Computed values

compound & case & functional & remark & core-electron binding energy shift ΔCEBE of Ga 2p from the Ga mean in the defect-free film [eV] \\
\hline
amorphous InGaZnO4 & Ga atom (with a share of the trapped electrons; neighbours O at 1.87, 1.90 and 1.93 Å; nearest metal Zn at 2.62 Å; 1.82 Å from the defect) at an O vacancy (charge 0; the missing O was bonded to 1 Ga and 3 Zn; nearest metals Zn at 1.7 Å, Zn at 1.8 Å, Ga at 1.8 Å, Zn at 2.6 Å and In at 3.4 Å) & HSE06 ΔSCF on r2SCAN geometries & not checked against measurements; a learned potential made the glass & -0.24 \\